Compound  Space group  System  Method  Remark  Conduction band minimum below the vacuum level [eV]  expt.
RbAgS3  C2/c  (001) surface, 14.0 Å film  rMS-RPBEl  -  2.44  -
Pt2SSe3  -  two-dimensional (2D) nanosheet  r2SCAN+rVV10  doubtful  4.64  -
WMoSSe3  P21/m, no. 11  two-dimensional (2D) nanosheet, 2 monolayers  rVV10  -  3.91  -
CdAt2  R-3m, no. 166  two-dimensional (2D) nanosheet, 2 monolayers  rVV10  -  4.45  -
NaBH3  P-1, no. 2  (010) face, film thickness 12.7 Å  GGA-PBEsol  -  0.75  -
SiGe  Cm, no. 8  (010) face, d_slab = 5.9 Å, hydrogen termination  LDA  -  3.26  -
AlPSiS  P3m1, no. 156  two-dimensional (2D) nanosheet, 3 monolayers  HSE06+D3  doubtful  6.07  -
actinium oxychloride  P4/nmm, no. 129  (100) face, film thickness 6.3 Å  HSE  -  1.25  -
PbCdBr2I2  C2/m, no. 12  two-dimensional (2D) nanosheet, 3 monolayers  rVV10  -  4.27  -
PdZnF6  R-3, no. 148  (11-20) face, film thickness 12.5 Å  GGA-PBEsol  -  7.90  -
NaCl-type potassium bromide  -  (001) face, film thickness 13.1 Å  r²SCAN  -  1.15  KBr (Fm-3m): electron affinity = 0.5 eV (single crystal, from Ag vacuum threshold minus Ag contact barrier, internal photoemission threshold)
CaTl2Br4  C2/m, no. 12  (100) face, film thickness 12.2 Å  GGA-PBEsol  -  2.93  -
Cs2Rb2HgBi2  R-3m, no. 166  (11-20) face, film thickness 6.4 Å  r²SCAN  -  1.27  -
MoTlOCl4  C2  sheet, 1 layer  HSE  -  5.21  -
MnCoO4  Imma, no. 74  (110) face, film thickness 6.0 Å  r²SCAN  -  6.34  -
AlBN2  P-4m2  (100) surface, 7.0 Å film  LDA  -  3.69  -